Q: What does DFT (r2SCAN) give for GaCo4La (space group P6/mmm)?
A: The formation energy is -0.1 eV/atom.